Computed values

1. TaSe2Br2 (P-1): r²SCAN+rVV10 energy above hull 48 meV/atom, cohesive energy 4.17 eV/atom, density 6.38 g/cm³, formation energy with spin-orbit coupling -0.818 eV/atom
2. Hf2MnRh (#123): r2SCAN states at the Fermi level 0.31 per eV per atom
3. Sc8RhPt2 (C2/m): r2SCAN mean Bader charge (Sc) 1.35 e, mean Bader charge (Rh) -3.73 e, mean Bader charge (Pt) -3.54 e
4. C16H10Cl2N2O4 (#14): r²SCAN+SOC valence spin splitting 0.00 meV, valence spin splitting coefficient α 0.00 eV Å, conduction spin splitting 0.00 meV, conduction spin splitting coefficient α 0.00 eV Å
5. CsCeBeSe4 (#11): HSE06 computed band gap 0.00 eV
6. Cu3Ni2RhO6 (#12): r²SCAN+U states at the Fermi level 0.40 per eV per atom
7. EuCo3O6 (#12): r²SCAN+U computed band gap 0.00 eV
8. HfZrFeSi2 (#12): r2SCAN elastic constant (C44) 115 GPa, elastic constant (C55) 102 GPa, elastic constant (C66) 118 GPa, elastic constant (C15) -11.0 GPa, elastic constant (C25) 8.5 GPa, elastic constant (C35) 7.6 GPa
9. MoCuP2 (#194): r2SCAN interband ε2 (3 eV) 18, interband ε2 (5 eV) 11
10. Pt5Ge (#12): r2SCAN elastic constant (C44) 74.7 GPa, elastic constant (C55) 48.0 GPa, elastic constant (C66) 60.4 GPa, elastic constant (C15) 0.2 GPa, elastic constant (C25) -2.7 GPa, elastic constant (C35) -1.4 GPa
11. Ni6Pd2Pt (#136): r2SCAN electrons per atom (filled shells, Ni 3d) 8.8, band centre from the Fermi level (filled shells, Ni 3d) -2.19 eV, electrons per atom (filled shells, Pd 4d) 9.3, band centre from the Fermi level (filled shells, Pd 4d) -3.53 eV, electrons per atom (filled shells, Pt 5d) 9.1, band centre from the Fermi level (filled shells, Pt 5d) -3.56 eV
12. YGe3 (#63): r2SCAN mean Bader charge (Y) 1.62 e, mean Bader charge (Ge) -0.54 e
13. FePtCu2 (I-4m2): r2SCAN bulk modulus 189 GPa
14. Eu2Au3Al4Si2 (#65): r2SCAN nearest neighbours (Si–Si) 2.43 Å, nearest neighbours (Au–Si) 2.47 Å, nearest neighbours (Au–Al) 2.58 Å, nearest neighbours (Eu–Si) 3.22 Å
15. ScCrCo2Sb2 (#31): r2SCAN (remark: metallic, and in good metals electrons carry most of the heat) bulk over shear modulus 1.52, longitudinal sound speed 5.04 km/s, transverse sound speed 2.98 km/s, mean sound speed 3.30 km/s, Debye temperature 377 K, minimum lattice thermal conductivity 0.90 W/(m K)
16. Ho3WB7 (#63): r2SCAN mean Bader basin volume (Ho) 14.3 Å³, mean Bader basin volume (W) 13.6 Å³, mean Bader basin volume (B) 10.4 Å³
17. MgIr3B2 (#191): r2SCAN elastic constant (C11) 407 GPa, elastic constant (C12) 186 GPa, elastic constant (C13) 141 GPa, elastic constant (C33) 562 GPa, elastic constant (C44) 123 GPa
18. ZnCoP2O7 (#2): r²SCAN+U electrons per atom (filled shells, O 2p) 5.1, band centre from the valence band top (filled shells, O 2p) -3.93 eV
19. SeF (#1): r²SCAN+rVV10 mean Bader charge (Se) 0.64 e, mean Bader charge (F) -0.64 e
20. PbCdCoO4 (#74): r²SCAN+U energy above hull 46 meV/atom, density 7.77 g/cm³, formation energy with spin-orbit coupling -1.193 eV/atom
21. Ag2Nb3TeSe6 (#38): r2SCAN absorption of a small sphere in water (400 to 700 nm) 10 μm²/μm³, absorption of a small sphere in water (700 to 1350 nm) 2.2 μm²/μm³
22. RhPd2Ag (#166): r2SCAN reflectance (450 nm) 62 %, reflectance (550 nm) 68 %, reflectance (633 nm) 69 %, reflectance (650 nm) 70 %
23. Cs4AsBr (#15): r²SCAN+rVV10 distance to the next valence band 0.00 eV
24. MnNi12Sn3 (#123): r2SCAN states at the Fermi level 0.65 per eV per atom
25. BaPd2Al3 (#63): r2SCAN volume 20.2 Å³/atom
26. Co2MnS4 (Fd-3m): r2SCAN mean Bader charge (Co) 0.82 e, mean Bader charge (Mn) 1.19 e, mean Bader charge (S) -0.71 e
27. Sr3Ag2In4 (#12): r2SCAN shear modulus 24.7 GPa, Young's modulus 61.7 GPa, Poisson ratio 0.25, density 6.06 g/cm³, hydrostatic bulk modulus 38.6 GPa, universal anisotropy index 0.35
28. CsKNa2S2 (#99): r²SCAN+rVV10 shifted to the HSE06 gap refractive index at long wavelengths 1.89, electronic permittivity 3.56, refractive index at 589 nm 1.96, birefringence at long wavelengths 0.024, birefringence at 589 nm 0.027, Abbe number 17
29. Zr3Co2Sn3 (#63): r2SCAN net magnetic moment 0.00 μB/atom
30. C12H14CoN4O6 (#2): r²SCAN+rVV10 electrons per atom (filled shells, N 2p) 3.3, band centre from the valence band top (filled shells, N 2p) -5.01 eV, electrons per atom (filled shells, H 1s) 0.6, band centre from the valence band top (filled shells, H 1s) -6.59 eV
31. Cu5SnP (P4/mmm): r2SCAN mean interband ε2 from 800 to 2500 nm 26
32. BaSc2Bi2 (#139): r²SCAN+rVV10 colour CIELAB (L*) 67, colour CIELAB (a*) 3, colour CIELAB (b*) 4, colour CIELAB (C*) 5